{"compound": "GaZn2AgSe4", "space_group": "I-42m", "system": "V_{Se}^× defect, selenium chemical potential at its upper limit", "method": "r2SCAN+rVV10", "ΔE_f [eV]": 2.8}
{"compound": "BaSc3Sb2", "space_group": "P4/nmm", "method": "PBE", "volumetric mass density [g/cc]": 4.71, "energy relative to competing phases [meV per atom]": 82, "cohesive energy of the solid [eV atom⁻¹]": 4.01, "DOS at E_F [per eV per atom]": 0.87}
{"compound": "GaAs (dopant: Ge, doping level: 2×10¹³/cm³, strain: +0.48%)", "method": "effective-mass theory with HSE06 parameters and dopant level, in ionisation statistics", "carrier freeze-out temperature [K]": 37.5}
{"compound": "Li4Rb2O3", "space_group": "I4/mmm", "method": "r2SCAN+rVV10", "net magnetization [μB per atom]": 0.0}
{"compound": "CAN-type SiO2 with 3 CF2 bridges", "method": "Our DFT code (rVV10)", "static relative permittivity": 3.51, "binding energy of H2O [kJ mol⁻¹]": 33.0, "density (calc.) [g/cc]": 1.95}
{"compound": "Si: the Si(001) surface with 1 B, 2 P and 2 H added, and 2 Si removed, structure 9cba28", "method": "Our DFT code (PBEsol)", "E − E_start [eV]": -2.21}
{"compound": "Sr3CrN4", "space_group": "Pbca", "method": "the study of doping limits (r2SCAN, against HSE06's band edges)", "p-type pinning energy relative to the VBM [eV]": 0.73, "n-type doping limit below the conduction band minimum [eV]": -0.73, "larger of the n-type and p-type doping limits [eV]": 0.73}
{"compound": "RaPdTl", "space_group": "C2/m", "method": "r2SCAN", "cell volume per atom [A^3/atom]": 31}
{"compound": "(1 0 3) Pd2LuGe2 surface", "space_group": "I4/mmm", "method": "r2SCAN+rVV10", "workfunction [eV]": 4.4}
{"compound": "magnesium-doped CuScO2 with a dopant concentration of 10^16 cm⁻³, grown at 685 °C with anion and copper shares of 0 and 0.5 respectively", "method": "VASP (PBEsol with hybrid band edges)", "decimal logarithm of the hole number density per cubic centimetre": 16.92, "log10 of the compensating charge density in cm⁻³": 15.99, "log₁₀ solid solubility (cm⁻³)": 19.16, "supersaturation Δμ [eV]": -0.890}
{"compound": "SnCdNi2Y4", "space_group": "I4/mcm", "method": "r2SCAN", "calculated E_g [eV]": 0.0}
{"compound": "(1 1 0) TlLiRb2Cl6 surface", "space_group": "Fm-3m", "method": "r2SCAN+rVV10", "ionization potential (semilocal DFT) [eV]": 7.77, "EA (semi-local DFT) [eV]": 5.66}